Computed values

| crystal | symmetry | case | method | remark | result |
|---|---|---|---|---|---|
| SrSn2Te3 | Immm | - | LDA | - | hole conductivity effective mass (directional harmonic mean) 0.148 m_0 |
| AlGaTe₅ | I4̄ | - | mTASK | - | hole conductivity effective mass (directional harmonic mean) 0.477 m_0 |
| Ag3Hg2In3Te2Se6 | P1 | - | HSE06 | - | hole conductivity effective mass (directional harmonic mean) 0.168 m_0; mixing energy relative to Ag₃Hg₂In₃Te₈ and Ag₃Hg₂In₃Se₈ in the P4̄ structure 8.808 meV atom⁻¹ |
| Na₂LiSc₆Nb₃N₁₂ | Fmm2 | - | r2SCAN | doubtful | hole conductivity effective mass (directional harmonic mean) 1.473 m_0 |
| SnGeSe₃ | P2₁/c | sheet, thickness of 2 layers | r2SCAN+rVV10 | - | hole conductivity effective mass (directional harmonic mean) 0.562 m_0 |
| Y2ScAlO6 | R-3 | - | N12 | - | hole conductivity effective mass (directional harmonic mean) 1.033 m_0 |
| Rb6TeSe5 | P31m | - | PBEsol | doubtful | hole conductivity effective mass (directional harmonic mean) 1.473 m_0 |
| CsMnInCl₆ | P312 | - | vdW-DF2 | doubtful | hole conductivity effective mass (directional harmonic mean) 5.099 m_0 |
| Ba2SnO4 | Ama2 | - | GAM | - | hole conductivity effective mass (directional harmonic mean) 1.028 m_0 |
| Cd₄ZnSeTe₄ | I4̄m2 | - | PBEsol | - | hole conductivity effective mass (directional harmonic mean) 0.144 m_0; Voigt–Reuss–Hill shear modulus 15.72 GPa; VRH Young's modulus 42.22 GPa; elastic tensor component C11 70.54 GPa; elastic tensor component C12 25.84 GPa |
| MgCd₂STe₂ | Cm | - | r2SCAN+D3(BJ)-ATM | doubtful | hole conductivity effective mass (directional harmonic mean) 0.344 m_0 |
| Rb2GeClIBr2 | Immm | - | HSE06 | - | hole conductivity effective mass (directional harmonic mean) 0.150 m_0 |
| Mg2HgSe3 | Cc | - | MS0 | doubtful | hole conductivity effective mass (directional harmonic mean) 0.522 m_0 |
| Li2PbF6 | P-31m | - | LDA | doubtful | hole conductivity effective mass (directional harmonic mean) 6.229 m_0 |
| ScInW₂O₈ | P3̄m1 | - | PBEsol | doubtful | hole conductivity effective mass (directional harmonic mean) 1.668 m_0 |
| SrCa₄MgO₆ | C2/m | - | PBEsol | - | hole conductivity effective mass (directional harmonic mean) 0.832 m_0; mixing energy relative to SrCa₅O₆ and SrMg₅O₆ in the C2/m structure 33.20 meV atom⁻¹ |
| Na₅HClF₃ | Cm | - | r2SCAN | - | hole conductivity effective mass (directional harmonic mean) 3.788 m_0; mixing energy relative to Na₅HF₄ and Na₅HCl₄ in the C2/m structure 45.68 meV atom⁻¹ |
| CaMgSbI | R3̄m | sheet, 1L | r2SCAN+D3(BJ)-ATM+SOC | - | hole conductivity effective mass (directional harmonic mean) 0.281 m_0 |
| Ba₂Sr₂Bi₂S | I4/mmm | - | HSE06 | - | hole conductivity effective mass (directional harmonic mean) 0.468 m_0 |
| Mg2ZnCd2HgTe6 | Cm | - | PBEsol | - | hole conductivity effective mass (directional harmonic mean) 0.236 m_0; mixing energy relative to Mg₃Cd₂HgTe₆ and Zn₃Cd₂HgTe₆ in the Cm structure 3.809 meV atom⁻¹ |
| WMo₂S₃Te₃ | Cm | - | rVV10 | - | hole conductivity effective mass (directional harmonic mean) 0.957 m_0; Voigt–Reuss–Hill shear modulus 30.71 GPa; VRH Young's modulus 76.83 GPa; VRH Poisson's ratio 0.251 |
| ZnGa₂Se₃Te | C2 | - | HSE06 | - | hole conductivity effective mass (directional harmonic mean) 0.336 m_0 |
| Cs₂SiH₆ | P3̄m1 | - | EV93 | - | hole conductivity effective mass (directional harmonic mean) 1.846 m_0 |
| Zn₂SiGeP₃Sb | P1 | - | r2SCAN | - | hole conductivity effective mass (directional harmonic mean) 0.215 m_0; Voigt–Reuss–Hill shear modulus 49.38 GPa; VRH Young's modulus 122.2 GPa; mixing energy relative to Zn₂Si₂P₃Sb and Zn₂Ge₂P₃Sb in the C2 structure -0.046 meV atom⁻¹; VRH Poisson's ratio 0.237; polycrystalline longitudinal elastic wave velocity v_l 5.738 km/s |